First-principles data

crystal & space group & case & functional & remark & result \\
\hline
monoclinic HfO2 & - & (H_i + W_Hf) complex, spin state with total moment 2 μB for defect charge -1 and 1 μB for defect charge -2, metastable form of the defect at charge -2 & HSE06 & from an extrapolated curve; such values missed their lab check & Franck–Condon relaxation energy in charge state -2 after a vertical transition from charge state -1 1.03 eV; HR factor, q = -2, starting at the q = -1 geometry 36 \\
wurtzite AlN & P63mc & Al on N's site, net spin 1 μB at charge +3 and 0 μB at charge +2, in a metastable form at charge +2 & HSE06 & one charge is never the lowest (negative U); such values missed their lab check & Franck–Condon relaxation energy in charge state +3 after a vertical transition from charge state +2 0.83 eV; HR factor, q = +3, starting at the q = +2 geometry 17; effective phonon frequency ħΩ for charge state +3 in the +3/+2 configuration coordinate diagram 42 meV; Franck–Condon relaxation energy in charge state +2 after a vertical transition from charge state +3 0.85 eV; HR factor, q = +2, starting at the q = +3 geometry 17; effective phonon frequency ħΩ for charge state +2 in the +3/+2 configuration coordinate diagram 43 meV \\